Zr$_2$NiAl$_3$ (space group R-3m, No. 166) by PBEsol → formation enthalpy -0.59 eV atom⁻¹
Sc2Se3 (space group Fddd) by r²SCAN+rVV10 → magnetization M 0.00 μ_B/atom
Ruddlesden-Popper Ba$_2$PbO$_4$ (space group I4/mmm, No. 139) by r2SCAN → incompressibility 97 GPa
CdAlSbTe (space group R3m) by strained cells' levels (r²SCAN, without spin-orbit coupling) → deformation potential E$_{def}$ of the valence band 2.3 eV
RbLaSe4 (space group P4/nbm), (001) surface by r2SCAN → ionization energy 1.68 eV
Sc$_7$Ir$_2$S$_2$ (space group Imm2, No. 44) by r2SCAN → incompressibility 98 GPa
Ge2Se3 (space group R-3m) by r2SCAN → incompressibility 28 GPa
LiAsF$_6$ (space group R-3, No. 148) by r²SCAN+rVV10 → computed bandgap energy 6.74 eV
ilmenite NiTiO$_3$ by Meep, on r²SCAN with the gap of HSE06 → contrast of the reticle's dense line/space pattern 100 %, best focus (BF) difference between two pitches on the photomask 14.2 nm
MgZn$_2$S$_3$ (space group Cmc2$_1$, No. 36) by ensemble Monte Carlo (on r²SCAN's valleys corrected by HSE06) → electron v$_{avg}$ from x = 0 to 50 nm under an applied field of 100 kV/cm 1.75 10⁷ cm/s, electron drift velocity at 100 kV/cm 1.82 10⁷ cm/s
Sc$_4$Sb$_3$ (space group I-43d, No. 220) by r²SCAN+rVV10 → calculated density 5.53 g/cm³, energy relative to the most stable decomposition products 13 meV per atom, E$_{coh}$ per atom 4.64 eV atom⁻¹, total DOS at the Fermi energy 0.38 per eV per atom
Ga$_2$AlAsSe$_3$ (space group P1, No. 1) by HSE06 → computed bandgap energy 2.02 eV